Calculated properties

aluminum- and hydrogen-doped tetragonal HfO$_{2}$ (space group P42/nmc) with Al on 3.12% of the cation sites and H on 1.56% of the anion sites, stress-free, one quasi-random Hf31AlO63H cell by HSE (remark: not checked against measurements; the tetragonal cell is distorted, and is tetragonal only on average) -> tr(ε$_{∞}$)/3 4.37
N$_{2}$H$_{4}$ on Si(111) terminated by one Cl atom per surface Si atom, coverage 0.87 per nm², intact by HSE06-D3//r2SCAN+rVV10 (remark: not checked against measurements) -> binding energy to the surface (negative if bound) -0.20 eV
the reaction HCOOH* → HCOO* + H* on Ir(111) precovered with 2.5 Me-amd per nm², 1.61 nm² cell, Me-amd: N,N'-dimethylacetamidinate by RPBE//rev-vdW-DF2 (remark: the barrier may be too high, as the path starts above the reactants' lowest state) -> forward barrier E$_{a}$,fwd, referenced to the adsorbed reactant 0.84 eV, reverse activation energy relative to the separately adsorbed products 0.76 eV
bare (110) surface of rutile TiO$_{2}$, reaction Ti* + 4 Htfac(g) → Ti vacancy holding 4 H + Ti(tfac)4(g) (tfac = trifluoroacetylacetonate) at a top Ti atom (originally bonded to 5 O), 1.15 nm² cell by rev-vdW-DF2//r2SCAN+rVV10 (remark: r2SCAN+rVV10 missed its lab check on which materials etch; sensitive to the slab's thickness) -> net reaction energy per atom removed -1.05 eV
SiC (P6$_{3}$mc), substitutional W on the Si site at the C core of the basal 90° Shockley partial dislocation, 4H polytype, Burgers vector 1/3⟨1-100⟩, line along ⟨11-20⟩, glide plane (0001), core structure: glide set, with the single-period reconstruction, one defect per 12.3 Å of line by dielectric-dependent r2SCAN hybrid on r2SCAN geometries (remark: the same calculation in r2SCAN missed its lab check in Si; the clean core has a lower form, which was corrected for) -> binding energy to the dislocation (positive = attractive) for a mid-gap Fermi level, charge state 0 at the core and +1 in the bulk 2.64 eV
C substituting for Si, plus added H, near the SiO$_{2}$/4H-SiC(11$\bar{2}$0) interface, 2.3 Å into the 4H-SiC from interface 1 by r²SCAN (remark: one site in one model; shallow levels aren't counted; its depth differs with its charge) -> q(E$_{F}$ = E$_{VBM}$), 4H-SiC 1 e, q(E$_{F}$ = E$_{C}$), 4H-SiC -1 e
adsorbate-free Co (0001) facet, surface Co atom (bonded to 9 Co, and to Al of the adsorbate; 0.2 Å below the adsorbate-free surface's top heavy atom) beside intact adsorbed AlCl3, coverage 1.19 per nm² by PBEsol ΔSCF on r2SCAN+rVV10 geometries (remark: its lab check passed, but had no case like this; at best metastable, as a reacted form is lower; about the mean of a spin-split line) -> Co 2p3/2 binding energy shift relative to the substrate peak -0.13 eV
wurtzite GaN (P6$_{3}$mc), indium-silicon pair (In$_{\mathrm{Ga}}$–Si$_{\mathrm{Ga}}$), charge +1, C1 symmetry, local vibrational mode: the 2nd highest of 7, mainly a stretch of N-Si by r²SCAN -> harmonic vibrational frequency shift on substituting ³⁰Si for the defect's ²⁸Si -5.9 cm^-1, harmonic wavenumber shift Δν for ¹⁵N-for-¹⁴N substitution at one nitrogen atom 1.77 Å from the defect's silicon -12.5 cm^-1
alpha-cristobalite SiO$_{2}$ (101) surface carrying 4.9 × 10¹⁴ single silanols/cm², loss peak (mostly the O-H stretch of OH bonded to Si) in the infrared difference spectrum (after less before, reacting groups only, field normal to the surface, 20 cm-1 line width) of the step O-SiMe3* + ZnEt2 → O-ZnEt* + SiMe3Et (earlier: SiMe3(NMe2) binds at O-H and loses NMe2 as HNMe2), 1.6 nm² cell by r2SCAN+rVV10 (remark: such values missed their lab check in r2SCAN+rVV10; the product may have lower forms) -> ν̃_harm 3783 cm^-1
zinc-blende GaP (F$\bar{4}$3m), nitrogen-silicon pair (N$_{\mathrm{P}}$–Si$_{\mathrm{Ga}}$), charge 0, spin 1/2, about Cs symmetry, nucleus: Ga with 4 P at 2.35 to 2.42 Å, 4.08 Å from the atom with the most spin by HSE (remark: probably depends on the cell's size; rough, as it's sensitive to the k-mesh; the isotropic part lacks core polarization) -> A$_{iso}$(⁶⁹Ga) 82.3 MHz, b(⁶⁹Ga) (axial hf term, A∥ = a + 2b) 2.78 MHz
Si$_{0.5}$Ge$_{0.5}$(100)-(2×1):H surface (initially one H per dimer atom) with HF added at a coverage of 2.4 nm⁻², recoil ejection of H from the surface, kick along the outward normal to the H atom, which has 1 H-Ge bond to the surface and lies 1.66 Å below the highest atom, 1.22 nm² cell at 0 K, one trajectory after a recoil of 3.349 eV by r2SCAN molecular dynamics -> restoring force on the hydrogen atom at t = 2.25 fs 2.70 eV/Å, restoring force on the hydrogen atom at t = 5.24 fs 2.22 eV/Å, restoring force on the hydrogen atom at t = 9.71 fs 0.70 eV/Å, restoring force on the hydrogen atom at t = 16.05 fs 0.28 eV/Å, restoring force on the hydrogen atom at t = 24.2 fs 0.10 eV/Å
Al(111) (clean surface), ordered monolayer of the amine C8H19N (R-NH2 → RNH2*, R = octyl), 4.15 molecules per nm², 2 per cell by rev-vdW-DF2 -> number of gauche dihedrals in the tail chains 0 per cell, average number of bonds anchoring the adsorbate to the surface 1 per molecule, mean bond length between adsorbate N and surface Al 2.15 Å
the reaction Co(tmeda)Cl2* → Co(CH3N(CH3)CH2CHN(CH3)CH3)Cl2* + H* on Si-terminated CoSi2(111) precovered with 8.1 Cl per nm², 1.49 nm² cell, tmeda: tetramethylethylenediamine by optB88-vdW//rev-vdW-DF2 (remark: the same calculation in rev-vdW-DF2 missed its lab check on clean surfaces' barriers; the surface itself rearranges; the barrier may be far too high, as the path may not begin at the reactant's lowest pose) -> forward barrier E$_{a}$,fwd, referenced to the adsorbed reactant 2.33 eV
cubic GaAs, oxygen-sulfur pair (O$_{\mathrm{As}}$–S$_{\mathrm{As}}$), charge +1, spin 1/2, about Cs symmetry, nucleus: As with 4 Ga at 2.45 to 2.46 Å, 6.23 Å from the atom with the most spin, mean of 2 alike by r2SCAN on HSE06 geometries (remark: this charge is never the stable one; the isotropic part lacks core polarization; in a test radical the isotropic part was over 25% off the all-electron value) -> isotropic part of the ⁷⁵As hyperfine interaction 40.9 MHz, axial hyperfine interaction parameter b for ⁷⁵As (where A∥ = a + 2b) 6.56 MHz
wurtzite AlN, gallium-vacancy pair (Ga$_{\mathrm{Al}}$–V$_{\mathrm{N}}$), charge 0, spin 1/2, about C1 symmetry, nucleus: N with 3 Al at 1.86 to 1.87 Å and 1 Ga at 1.99 Å, 1.99 Å from the atom with the most spin by PBEsol on HSE06 geometries -> isotropic ¹⁴N hfcc 24.5 MHz, dipolar hyperfine coupling T of ¹⁴N (A∥ = A$_{iso}$ + 2T) 3.00 MHz, ¹⁴N nuclear quadrupole coupling constant 0.94 MHz, Voronoi spin population of the atom 0.068 electrons
ZrSiO$_{4}$ (I4$_{1}$/amd), aluminum-nitrogen pair (Al$_{\mathrm{Si}}$–N$_{\mathrm{O}}$), charge +3, spin 1/2, about C1 symmetry, nucleus: Zr with 8 O at 2.08 to 2.65 Å, 3.44 Å from the atom with the most spin by HSE (remark: the isotropic part is numerically unsure by about 3 MHz; the isotropic part lacks core polarization) -> isotropic hyperfine parameter a for zirconium-91 -3.86 MHz
Mo (Im$\bar{3}$m), pair of O atoms occupying interstitial sites, 108-site supercell by RPBE on rescaled r2SCAN geometries (remark: not checked against measurements; the interaction reaches far, so further shells and periodic images may matter) -> E$_{b}$ of the most stable configuration found (E$_{b}$ > 0 for attraction) 0.938 eV
vapor-phase C$_{2}$F$_{5}$CH$_{2}$OH splitting into neutral C$_{2}$F$_{5}$ and CH$_{2}$OH fragments, parent molecule: 2,2,3,3,3-pentafluoro-1-propanol by CCSD(T)//ωB97X-D3(BJ) (remark: not checked against measurements) -> 0 K bond dissociation energy 3.98 eV
amorphous oxide with a metal composition of In:Ga:Zn = 10:1:1, Zn atom (bonded to 4 O at 1.91 to 2.10 Å), defect-free, quenched sample 7 by r2SCAN with semicore states (remark: such values missed their lab check; a learned potential made the glass) -> QCC C_Q for Zn-67 27.2 MHz
gas-phase reaction LaCp2Cl → LaCp2 + Cl by a collision-limit estimate on ωB97M-V//PBE0-D3(BJ) (remark: not checked against measurements) -> log10 of the upper-bound first-order rate constant (s⁻¹) in the high-pressure limit at 200 °C -42.6, log10 of the upper-bound first-order rate constant (s⁻¹) in the high-pressure limit at 300 °C -32.2, log10 of the upper-bound first-order rate constant (s⁻¹) in the high-pressure limit at 400 °C -24.9
amorphous oxide with a metal composition of In:Ga:Zn = 5:1:3, O atom (bonded to 3 In and 1 Zn; 2.93 Å from the defect) at interstitial H (charge -1; as H on metal; nearest metals Zn at 1.7 Å, In at 1.9 Å, In at 2.7 Å, In at 3.3 Å and Ga at 3.3 Å) by r²SCAN (remark: not checked against measurements; a learned potential made the glass; usually not the lowest form at this charge; without the cell's charged background, about 0.2 eV higher per unit of positive charge; with the core hole its sign may differ) -> O 1s BE shift (initial state only) vs. mean O BE of the defect-free film -0.12 eV, O 1s binding energy shift in the initial-state approximation, relative to the same atom without the defect -0.14 eV
zinc-blende ZnS (F$\bar{4}$3m), zinc vacancy (V$_{\mathrm{Zn}}$), net spin 1 μB at charge +1 and 0 μB at charge 0 by HSE (remark: such energies were too low in their lab check) -> photon energy of vertical emission on electron capture at charge +1, if radiative 2.76 eV, vertical photoionization energy for hole emission from charge state +1 0.61 eV
gas-phase dissociative ionization e⁻ + CrO2(OH)(OiPr) → CrO2(OH)⁺ + OiPr + 2 e⁻ by B2GP-PLYP-D3(BJ)//ωB97X-D3(BJ) (remark: not checked against measurements) -> thermodynamic threshold energy at 0 K 13.22 eV
niobium phosphide (NbP) (I4$_{1}$md), freestanding 0.66 nm (112) film, 6 atomic layers, unlike faces with the top one Nb-terminated, with 3.4 H atoms/nm² adsorbed in an ordered layer on the top face by RPBE on rescaled r2SCAN geometries (remark: this method missed its lab check on elements' work functions) -> average work function of the top and bottom surfaces 4.10 eV